formula & symmetry & case & theory & remark & result \\
\hline
Zr$_{3}$Ti$_{3}$NiSb$_{2}$ & No. 157 & Ag$_{Ti}$ defect, 1 in 9 & DFT (LDA) & - & density of states within about 0.4 eV of the Fermi level 0.976 states/eV per atom \\
Sc$_{4}$FeRh$_{3}$ & No. 139 & - & DFT-PBEsol & - & elastic constant C33 263.0 GPa; elastic constant C44 58.40 GPa; Poisson's ratio (Hill average) 0.304; longitudinal speed of sound in a polycrystal 5.758 km/s; transverse speed of sound in a polycrystal 3.058 km/s; elastic Debye temperature 406.2 K \\
β-MoB2 & R-3m & Re substituting for Mo, 1 in 8 & DFT-HSE06 & - & density of states within about 0.4 eV of the Fermi level 0.221 states/eV per atom \\
PbSe & No. 194 & (11$\bar{2}$0) face, 8.4 Å film & BLYP & doubtful: it includes the strain energy of another functional's geometry & surface energy 0.13 J/m2 \\
Mg$_{5}$P$_{8}$ & No. 12 & Ca$_{Mg}$ defect (site 3 of 3), 1 in 10 & DFT-HSE06 & - & calculated widest gap near the Fermi level 1.273 eV; calculated gap between filled and empty levels 1.273 eV \\
GaS & No. 166 & Ru$_{Ga}$ defect, 1 in 14 & r²SCAN+D3(BJ) & - & lattice constant a 3.595 Å; lattice constant c 23.04 Å; mean distance from the doped site to its 4 nearest neighbours 2.310 Å; change in volume per atom -0.427 % \\
Ba$_{2}$Sr$_{2}$Cu & No. 123 & neutral v$_{Ba}$ defect (12-fold site), 30-atom cell & r²SCAN+rVV10 & - & density of states within about 0.4 eV of the Fermi level 1.042 states/eV per atom \\
Ni$_{2}$AuInSb & No. 156 & neutral v$_{Sb}$ defect, 45-atom cell, from the pure elements & DFT (LDA) & doubtful: it includes the strain energy of another functional's geometry & formation energy 2.87 eV \\